* greenockite (cadmium sulphide), substitutional Ge on the S site, 1-in-24 replacement: DFT-LDA net spin magnetic moment per cell 2 μ_B, maximum local spin moment 1.040 μ_B
* Au2Pd (R-3m): DFT-LDA electronic density of states near the Fermi level (within about 0.2 eV) 0.437 states/eV per atom